With r²SCAN-L, we obtain for GaAl2N2P (space group P3m1) a density of states N(E) averaged over approximately EF ± 0.2 eV of 0.063 states/eV per atom.

With DFT-LDA, we obtain for Nb5V2 (space group R-3m) a density of states N(E) averaged over approximately EF ± 0.2 eV of 1.561 states/eV per atom.

Calculations on ZrSnS2Se2 (space group Pm) (at 6 GPa) with DFT-LDA yield a density of states N(E) averaged over approximately EF ± 0.2 eV of 0.201 states/eV per atom.

With r²SCAN-L, we obtain for RuNi2Ag (space group R-3m) (on the lattice of CoNi2Ag) a density of states N(E) averaged over approximately EF ± 0.2 eV of 1.061 states/eV per atom.